Relaxed structures from a DFT study of O on N's site at the threading edge (a-type) dislocation in GaN (P63mc)

They can include metastable forms and reference structures, such as a clean host or a free molecule. Learned potentials proposed many of the starting structures, and made any amorphous part.

The defect in the dipole's cell (Ga340N339O, charge +1), relaxed in r2SCAN:
680
Lattice="27.1075 0 -0.0001 1.6682 27.6389 -0.0003 0 0 10.3674" pbc="T T T"
Ga 19.435 0.194 0.004
Ga 22.791 0.189 0.002
Ga 16.03 0.364 0.005
Ga 26.207 0.357 0.001
Ga 2.511 0.545 0
Ga 12.644 0.549 0.001
Ga 5.907 0.704 -0.001
Ga 9.264 0.708 0
Ga 21.186 13.923 0
Ga 24.231 13.953 -0.001
Ga 18.168 14.066 -0.001
Ga 22.717 16.633 0.002
Ga 19.704 16.755 0.007
Ga 16.761 17.052 0.001
Ga 13.768 17.249 -0.001
Ga 24.093 19.505 0.008
Ga 18.424 19.789 0.018
Ga 27.018 19.861 0.004
Ga 2.963 20.05 0
Ga 15.405 19.981 0.005
Ga 12.325 20.114 0.001
Ga 17.294 22.646 0.011
Ga 14.071 22.808 0.001
Ga 10.843 22.901 -0.001
Ga 22.768 25.037 0.023
Ga 19.259 25.267 0.02
Ga 26.278 25.26 0.005
Ga 15.889 25.427 0.004
Ga 2.577 25.452 0.001
Ga 5.931 25.594 -0.001
Ga 9.244 25.642 -0.001
Ga 12.551 25.582 0
Ga 20.345 22.594 0.129
Ga 21.256 19.218 0.165
N 21.161 8.387 1.945
N 24.295 8.409 1.945
N 18.035 8.453 1.945
N 27.407 8.526 1.942
N 14.946 8.601 1.943
N 3.337 8.743 1.934
N 11.933 8.818 1.931
N 6.164 9.152 1.887
N 9.119 9.202 1.881
N 19.648 11.205 1.939
N 22.71 11.169 1.938
N 25.763 11.256 1.936
N 16.617 11.352 1.939
N 1.658 11.466 1.934
N 13.627 11.562 1.935
N 4.59 11.78 1.919
N 10.693 11.838 1.917
N 7.635 11.93 1.913
N 21.191 13.948 1.931
N 24.22 13.977 1.929
N 18.187 14.098 1.936
N 27.206 14.191 1.933
N 15.209 14.32 1.938
N 3.062 14.467 1.931
N 12.231 14.539 1.931
N 6.101 14.633 1.928
N 9.183 14.655 1.928
N 22.712 16.674 1.916
N 19.732 16.818 1.934
N 25.666 16.896 1.928
N 16.778 17.078 1.941
N 1.522 17.179 1.936
N 13.78 17.271 1.939
N 4.56 17.352 1.936
N 7.644 17.421 1.936
N 10.731 17.393 1.937
N 21.305 19.543 1.946
N 24.095 19.563 1.899
N 18.419 19.818 1.946
N 27.01 19.883 1.939
N 15.403 19.998 1.945
N 2.958 20.06 1.941
N 12.324 20.122 1.945
N 6.07 20.157 1.942
N 9.203 20.178 1.944
N 20.526 22.467 1.946
N 24.932 22.466 1.933
N 28.225 22.688 1.95
N 19.437 0.161 1.972
N 22.787 0.153 1.97
N 16.036 0.33 1.967
N 26.199 0.315 1.963
N 2.506 0.507 1.963
N 12.648 0.517 1.965
N 5.904 0.68 1.968
N 9.263 0.686 1.969
N 17.811 2.933 1.963
N 21.125 2.877 1.961
N 24.442 2.914 1.961
N 0.711 3.056 1.96
N 14.448 3.088 1.962
N 4.13 3.254 1.965
N 11.045 3.286 1.966
N 7.591 3.461 1.979
N 19.515 5.633 1.955
N 22.766 5.618 1.954
N 16.251 5.725 1.956
N 26.038 5.684 1.956
N 2.258 5.839 1.959
N 12.936 5.895 1.959
N 5.676 6.111 1.97
N 9.523 6.17 1.969
N 17.314 22.627 1.963
N 4.371 22.832 1.951
N 14.071 22.799 1.956
N 7.611 22.904 1.952
N 10.841 22.893 1.953
N 22.774 24.992 1.991
N 19.279 25.221 1.978
N 26.265 25.21 1.967
N 2.571 25.416 1.96
N 15.894 25.397 1.965
N 5.927 25.57 1.96
N 9.242 25.623 1.961
N 12.552 25.561 1.962
Ga 19.458 2.022 2.592
Ga 22.785 2.016 2.591
Ga 16.092 2.17 2.593
Ga 26.161 2.157 2.591
Ga 2.461 2.345 2.594
Ga 12.705 2.359 2.594
Ga 5.891 2.535 2.597
Ga 9.291 2.546 2.596
Ga 21.136 4.724 2.59
Ga 17.861 4.78 2.589
Ga 24.415 4.76 2.589
Ga 0.63 4.891 2.59
Ga 14.549 4.925 2.589
Ga 4.022 5.087 2.595
Ga 11.166 5.125 2.593
Ga 7.581 5.323 2.632
Ga 19.576 7.475 2.59
Ga 22.735 7.459 2.59
Ga 25.891 7.522 2.59
Ga 16.437 7.565 2.59
Ga 1.906 7.66 2.591
Ga 13.343 7.716 2.59
Ga 4.936 7.873 2.592
Ga 10.345 7.925 2.588
Ga 21.169 10.219 2.59
Ga 24.262 10.241 2.59
Ga 18.088 10.289 2.591
Ga 15.051 10.442 2.589
Ga 27.33 10.36 2.589
Ga 3.232 10.579 2.585
Ga 12.061 10.654 2.583
Ga 6.15 10.945 2.584
Ga 9.146 10.984 2.582
Ga 19.648 13.028 2.589
Ga 22.712 12.988 2.589
Ga 25.771 13.078 2.588
Ga 16.631 13.188 2.588
Ga 1.664 13.3 2.585
Ga 13.649 13.402 2.585
Ga 4.626 13.59 2.586
Ga 10.678 13.644 2.586
Ga 7.648 13.725 2.585
Ga 21.182 15.753 2.586
Ga 24.244 15.78 2.587
Ga 18.18 15.925 2.589
Ga 27.234 16.015 2.587
Ga 15.216 16.161 2.588
Ga 3.093 16.289 2.587
Ga 6.121 16.447 2.588
Ga 12.222 16.362 2.588
Ga 9.182 16.47 2.588
Ga 22.679 18.461 2.583
Ga 19.786 18.654 2.591
Ga 25.656 18.699 2.592
Ga 16.85 18.92 2.593
Ga 1.493 19.008 2.591
Ga 13.826 19.103 2.591
Ga 4.544 19.177 2.589
Ga 7.644 19.246 2.588
Ga 10.75 19.219 2.589
Ga 18.91 21.614 2.576
Ga 26.705 21.689 2.595
Ga 15.64 21.821 2.586
Ga 2.797 21.882 2.587
Ga 6.014 21.986 2.587
Ga 9.223 22.008 2.587
Ga 12.428 21.952 2.588
Ga 20.946 24.204 2.596
Ga 24.592 24.294 2.596
Ga 17.529 24.456 2.587
Ga 28.038 24.511 2.591
Ga 14.18 24.632 2.589
Ga 4.29 24.663 2.588
Ga 7.598 24.739 2.589
Ga 10.881 24.729 2.589
Ga 22.771 26.892 2.595
Ga 19.36 27.053 2.594
Ga 26.201 27.058 2.592
Ga 15.965 27.235 2.592
Ga 2.513 27.25 2.592
Ga 5.907 27.412 2.591
Ga 12.589 27.406 2.592
Ga 9.253 27.469 2.592
Ga 7.656 8.442 2.713
Ga 23.713 21.222 2.71
N 21.137 4.736 4.548
N 17.865 4.792 4.548
N 24.414 4.776 4.547
N 0.625 4.915 4.548
N 14.558 4.942 4.548
N 19.58 7.474 4.538
N 22.734 7.46 4.537
N 25.885 7.522 4.535
N 16.448 7.559 4.535
N 1.89 7.654 4.529
N 13.367 7.702 4.528
N 4.906 7.85 4.52
N 10.385 7.895 4.516
N 7.663 8.149 4.507
N 21.168 10.211 4.532
N 24.266 10.233 4.531
N 18.085 10.276 4.532
N 27.338 10.346 4.529
N 15.047 10.422 4.53
N 3.244 10.561 4.524
N 12.056 10.634 4.523
N 6.168 10.9 4.502
N 9.134 10.944 4.497
N 19.64 13.012 4.527
N 22.717 12.977 4.526
N 25.786 13.063 4.525
N 16.619 13.167 4.529
N 1.683 13.281 4.525
N 13.636 13.381 4.527
N 4.644 13.566 4.518
N 10.666 13.622 4.517
N 7.651 13.705 4.513
N 21.181 15.73 4.518
N 24.261 15.762 4.516
N 18.166 15.9 4.526
N 27.245 16.001 4.524
N 15.208 16.14 4.531
N 3.105 16.273 4.526
N 12.213 16.344 4.528
N 6.127 16.434 4.524
N 9.179 16.456 4.525
N 22.717 18.413 4.492
N 19.763 18.6 4.516
N 25.638 18.695 4.518
N 16.86 18.901 4.537
N 1.483 18.997 4.533
N 13.83 19.089 4.537
N 4.541 19.169 4.533
N 7.643 19.24 4.533
N 10.75 19.211 4.535
N 18.899 21.605 4.55
N 15.652 21.819 4.55
N 2.782 21.887 4.545
N 6.008 21.991 4.543
N 9.223 22.012 4.544
N 12.435 21.953 4.546
N 19.458 2.039 4.557
N 22.788 2.035 4.556
N 16.096 2.193 4.555
N 26.162 2.187 4.552
N 2.46 2.378 4.556
N 12.707 2.386 4.558
N 5.893 2.558 4.566
N 9.29 2.566 4.566
N 4.018 5.115 4.557
N 11.173 5.148 4.557
N 7.586 5.332 4.59
N 23.525 21.296 4.552
N 26.658 21.701 4.552
N 20.97 24.254 4.566
N 24.596 24.31 4.565
N 17.538 24.477 4.559
N 28.028 24.531 4.555
N 14.185 24.648 4.554
N 4.284 24.683 4.551
N 10.883 24.743 4.551
N 7.597 24.755 4.55
N 22.776 26.908 4.569
N 19.367 27.079 4.561
N 26.203 27.088 4.557
N 2.512 27.282 4.554
N 15.968 27.262 4.558
N 5.908 27.437 4.556
N 12.589 27.428 4.558
N 9.253 27.489 4.557
Ga 19.435 0.194 5.187
Ga 22.792 0.189 5.184
Ga 16.032 0.362 5.188
Ga 26.207 0.357 5.184
Ga 2.512 0.545 5.184
Ga 12.645 0.548 5.185
Ga 5.907 0.703 5.183
Ga 9.264 0.708 5.184
Ga 21.125 2.899 5.181
Ga 24.446 2.943 5.18
Ga 17.809 2.958 5.181
Ga 0.714 3.091 5.18
Ga 14.448 3.116 5.181
Ga 4.133 3.291 5.181
Ga 11.045 3.32 5.18
Ga 7.593 3.472 5.182
Ga 19.516 5.643 5.178
Ga 22.765 5.629 5.178
Ga 16.254 5.735 5.175
Ga 26.036 5.698 5.176
Ga 2.254 5.854 5.172
Ga 12.942 5.905 5.169
Ga 5.68 6.136 5.168
Ga 9.518 6.202 5.165
Ga 18.035 8.444 5.18
Ga 21.16 8.38 5.18
Ga 24.295 8.402 5.18
Ga 27.406 8.514 5.18
Ga 14.951 8.584 5.179
Ga 3.334 8.723 5.178
Ga 11.944 8.794 5.176
Ga 6.202 9.095 5.158
Ga 9.095 9.147 5.153
Ga 19.641 11.187 5.182
Ga 22.712 11.153 5.181
Ga 25.774 11.237 5.181
Ga 16.607 11.33 5.18
Ga 1.673 11.443 5.177
Ga 13.618 11.538 5.176
Ga 4.616 11.75 5.172
Ga 10.677 11.809 5.171
Ga 7.641 11.904 5.169
Ga 21.185 13.92 5.183
Ga 24.233 13.95 5.182
Ga 18.171 14.07 5.182
Ga 27.227 14.165 5.178
Ga 15.192 14.295 5.179
Ga 3.087 14.441 5.177
Ga 12.215 14.515 5.178
Ga 6.114 14.614 5.176
Ga 9.179 14.637 5.176
Ga 22.717 16.626 5.184
Ga 19.716 16.766 5.188
Ga 25.681 16.873 5.178
Ga 16.765 17.054 5.185
Ga 1.541 17.155 5.18
Ga 13.77 17.25 5.183
Ga 4.573 17.336 5.18
Ga 7.648 17.41 5.18
Ga 10.726 17.379 5.181
Ga 24.068 19.565 5.161
Ga 18.434 19.792 5.202
Ga 27.002 19.868 5.179
Ga 15.411 19.982 5.189
Ga 2.958 20.051 5.182
Ga 12.327 20.114 5.184
Ga 6.072 20.154 5.182
Ga 9.205 20.174 5.182
Ga 24.902 22.478 5.163
Ga 17.312 22.646 5.193
Ga 28.22 22.702 5.176
Ga 4.372 22.846 5.181
Ga 14.076 22.808 5.185
Ga 7.613 22.914 5.181
Ga 10.844 22.901 5.183
Ga 22.778 25.038 5.198
Ga 19.267 25.257 5.199
Ga 26.272 25.255 5.186
Ga 15.892 25.425 5.187
Ga 2.576 25.451 5.184
Ga 5.931 25.594 5.183
Ga 9.245 25.642 5.183
Ga 12.552 25.581 5.184
Ga 21.296 19.27 5.328
Ga 20.419 22.565 5.31
N 26.2 0.315 7.147
N 2.506 0.507 7.146
N 12.648 0.517 7.149
N 17.811 2.933 7.146
N 21.125 2.877 7.145
N 24.442 2.914 7.145
N 0.711 3.056 7.144
N 14.448 3.088 7.145
N 4.13 3.254 7.149
N 11.045 3.286 7.15
N 19.515 5.633 7.139
N 22.766 5.618 7.138
N 16.251 5.725 7.14
N 26.038 5.684 7.139
N 2.258 5.838 7.143
N 12.936 5.895 7.143
N 21.161 8.386 7.129
N 24.295 8.409 7.128
N 18.035 8.453 7.129
N 27.407 8.525 7.126
N 14.946 8.601 7.126
N 3.337 8.743 7.118
N 11.933 8.818 7.114
N 6.164 9.151 7.071
N 9.119 9.202 7.064
N 19.648 11.204 7.122
N 22.71 11.168 7.121
N 25.763 11.255 7.12
N 16.618 11.353 7.123
N 1.659 11.465 7.118
N 13.627 11.562 7.118
N 4.59 11.78 7.103
N 10.693 11.838 7.101
N 7.636 11.93 7.096
N 21.19 13.944 7.115
N 24.221 13.974 7.114
N 18.188 14.1 7.12
N 27.207 14.188 7.116
N 15.209 14.321 7.121
N 3.063 14.466 7.114
N 12.231 14.539 7.115
N 6.101 14.633 7.111
N 9.183 14.655 7.111
N 22.711 16.661 7.103
N 19.737 16.822 7.116
N 25.67 16.888 7.111
N 16.779 17.079 7.125
N 1.523 17.179 7.12
N 13.781 17.271 7.123
N 4.561 17.352 7.119
N 7.644 17.421 7.12
N 10.731 17.393 7.121
N 24.101 19.524 7.091
N 21.321 19.559 7.132
N 18.424 19.821 7.129
N 27.01 19.883 7.12
N 15.406 19.998 7.129
N 2.959 20.061 7.124
N 12.326 20.122 7.128
N 6.071 20.157 7.126
N 9.204 20.178 7.127
N 20.557 22.456 7.145
N 24.931 22.479 7.14
N 17.32 22.628 7.145
N 28.225 22.689 7.133
N 4.371 22.833 7.135
N 14.073 22.799 7.139
N 7.611 22.904 7.136
N 10.842 22.892 7.137
N 2.57 25.417 7.144
N 15.895 25.397 7.148
N 5.927 25.57 7.143
N 9.242 25.623 7.145
N 12.552 25.561 7.146
N 19.437 0.161 7.156
N 22.787 0.154 7.154
N 16.037 0.329 7.151
N 5.904 0.68 7.151
N 9.263 0.686 7.152
N 7.591 3.461 7.163
N 5.676 6.111 7.154
N 9.523 6.17 7.153
N 22.776 24.996 7.173
N 19.281 25.218 7.16
N 26.264 25.211 7.153
Ga 19.458 2.022 7.775
Ga 22.785 2.016 7.774
Ga 16.093 2.17 7.776
Ga 26.161 2.157 7.775
Ga 2.461 2.345 7.777
Ga 12.705 2.359 7.777
Ga 5.891 2.535 7.78
Ga 9.291 2.546 7.78
Ga 21.136 4.724 7.773
Ga 17.861 4.78 7.773
Ga 24.415 4.76 7.773
Ga 0.63 4.891 7.774
Ga 14.549 4.925 7.773
Ga 4.022 5.087 7.779
Ga 11.166 5.125 7.777
Ga 7.581 5.323 7.816
Ga 19.576 7.475 7.774
Ga 22.735 7.459 7.774
Ga 25.891 7.521 7.774
Ga 16.437 7.565 7.774
Ga 1.907 7.66 7.775
Ga 13.344 7.716 7.774
Ga 4.936 7.873 7.775
Ga 10.345 7.925 7.772
Ga 21.169 10.218 7.774
Ga 24.262 10.24 7.774
Ga 18.088 10.289 7.774
Ga 15.051 10.442 7.772
Ga 27.331 10.359 7.773
Ga 3.233 10.579 7.769
Ga 12.061 10.654 7.767
Ga 6.15 10.945 7.767
Ga 9.146 10.984 7.765
Ga 19.647 13.026 7.773
Ga 22.712 12.986 7.772
Ga 25.772 13.076 7.771
Ga 16.632 13.189 7.771
Ga 1.665 13.298 7.768
Ga 13.65 13.403 7.769
Ga 4.627 13.59 7.77
Ga 10.679 13.644 7.769
Ga 7.648 13.725 7.769
Ga 21.179 15.747 7.769
Ga 24.247 15.776 7.769
Ga 18.182 15.928 7.769
Ga 27.237 16.011 7.768
Ga 15.217 16.162 7.772
Ga 3.094 16.289 7.77
Ga 6.121 16.447 7.771
Ga 12.223 16.362 7.772
Ga 9.182 16.47 7.771
Ga 22.676 18.444 7.755
Ga 19.796 18.66 7.763
Ga 25.668 18.689 7.769
Ga 16.854 18.921 7.777
Ga 1.495 19.008 7.771
Ga 13.828 19.104 7.774
Ga 4.545 19.177 7.772
Ga 7.644 19.246 7.771
Ga 10.75 19.219 7.772
Ga 23.697 21.205 7.765
Ga 18.916 21.617 7.753
Ga 26.707 21.687 7.767
Ga 15.644 21.822 7.767
Ga 2.798 21.883 7.768
Ga 6.014 21.986 7.77
Ga 9.224 22.008 7.771
Ga 12.429 21.952 7.771
Ga 20.945 24.21 7.775
Ga 24.59 24.304 7.777
Ga 17.53 24.457 7.77
Ga 28.037 24.512 7.772
Ga 14.18 24.632 7.773
Ga 4.29 24.664 7.772
Ga 7.598 24.74 7.772
Ga 10.882 24.729 7.773
Ga 22.771 26.894 7.776
Ga 19.36 27.052 7.775
Ga 26.201 27.059 7.773
Ga 15.966 27.235 7.776
Ga 2.513 27.251 7.775
Ga 5.907 27.412 7.775
Ga 12.59 27.406 7.775
Ga 9.253 27.469 7.775
Ga 7.656 8.442 7.896
O 23.701 21.25 9.644
N 19.458 2.039 9.741
N 22.788 2.034 9.74
N 16.096 2.194 9.738
N 26.161 2.186 9.736
N 2.46 2.377 9.739
N 12.707 2.386 9.741
N 5.892 2.558 9.749
N 9.29 2.566 9.75
N 21.137 4.736 9.731
N 17.865 4.792 9.732
N 24.413 4.776 9.731
N 0.625 4.914 9.731
N 14.558 4.942 9.732
N 4.018 5.115 9.741
N 11.172 5.148 9.74
N 19.58 7.474 9.721
N 22.734 7.46 9.721
N 25.885 7.522 9.719
N 16.448 7.559 9.719
N 1.89 7.654 9.713
N 13.367 7.702 9.712
N 4.906 7.849 9.704
N 10.385 7.895 9.699
N 7.663 8.149 9.69
N 21.169 10.212 9.716
N 24.266 10.234 9.715
N 18.085 10.276 9.716
N 27.337 10.347 9.713
N 15.047 10.421 9.713
N 3.244 10.561 9.708
N 12.056 10.634 9.706
N 6.168 10.9 9.685
N 9.134 10.944 9.681
N 19.641 13.014 9.711
N 22.717 12.979 9.71
N 25.785 13.066 9.709
N 16.617 13.164 9.712
N 1.683 13.28 9.709
N 13.636 13.38 9.711
N 4.645 13.566 9.701
N 10.666 13.621 9.701
N 7.651 13.704 9.696
N 21.182 15.738 9.703
N 24.26 15.771 9.7
N 18.159 15.894 9.707
N 27.249 15.999 9.707
N 15.205 16.139 9.715
N 3.107 16.271 9.709
N 12.212 16.344 9.712
N 6.128 16.433 9.708
N 9.178 16.455 9.708
N 22.711 18.448 9.672
N 19.741 18.585 9.688
N 25.652 18.694 9.698
N 16.853 18.899 9.72
N 1.489 18.994 9.714
N 13.827 19.088 9.72
N 4.543 19.168 9.716
N 7.643 19.24 9.717
N 10.748 19.21 9.718
N 18.874 21.602 9.725
N 26.673 21.69 9.728
N 15.644 21.818 9.732
N 2.785 21.885 9.727
N 6.009 21.991 9.726
N 9.223 22.012 9.727
N 12.432 21.953 9.729
N 20.965 24.255 9.746
N 24.585 24.286 9.749
N 17.535 24.477 9.744
N 28.027 24.528 9.738
N 14.183 24.648 9.738
N 4.284 24.682 9.735
N 10.882 24.743 9.735
N 7.596 24.755 9.734
N 19.366 27.082 9.743
N 26.199 27.085 9.739
N 2.511 27.281 9.738
N 15.967 27.262 9.741
N 5.907 27.437 9.74
N 12.589 27.428 9.741
N 9.253 27.49 9.741
N 7.586 5.332 9.774
N 22.777 26.903 9.753
Ga 9.518 6.202 10.348
Ga 6.202 9.095 10.342
Ga 9.095 9.146 10.337
Ga 21.125 2.899 10.365
Ga 24.445 2.943 10.364
Ga 17.809 2.958 10.365
Ga 0.713 3.091 10.364
Ga 14.447 3.117 10.364
Ga 4.132 3.291 10.364
Ga 11.045 3.32 10.363
Ga 7.593 3.472 10.366
Ga 19.516 5.643 10.362
Ga 22.765 5.63 10.362
Ga 16.254 5.735 10.359
Ga 26.036 5.698 10.36
Ga 2.253 5.854 10.356
Ga 12.942 5.905 10.353
Ga 5.68 6.136 10.352
Ga 18.036 8.444 10.364
Ga 21.16 8.381 10.364
Ga 24.294 8.403 10.364
Ga 27.406 8.514 10.363
Ga 14.951 8.584 10.363
Ga 3.334 8.723 10.362
Ga 11.944 8.794 10.359
Ga 19.642 11.187 10.366
Ga 22.712 11.154 10.365
Ga 25.773 11.238 10.364
Ga 16.606 11.329 10.364
Ga 1.674 11.442 10.361
Ga 13.618 11.537 10.36
Ga 4.616 11.749 10.356
Ga 10.677 11.808 10.355
Ga 7.641 11.904 10.353
Ga 27.229 14.163 10.363
Ga 15.191 14.294 10.363
Ga 3.088 14.44 10.361
Ga 12.215 14.515 10.362
Ga 6.114 14.614 10.36
Ga 9.179 14.637 10.36
Ga 25.689 16.864 10.366
Ga 1.545 17.153 10.364
Ga 4.575 17.335 10.364
Ga 7.648 17.41 10.363
Ga 10.725 17.378 10.365
Ga 6.074 20.153 10.366
Ga 9.205 20.174 10.366
Ga 25 22.502 10.364
Ga 28.235 22.702 10.364
Ga 4.374 22.846 10.365
Ga 7.613 22.914 10.365
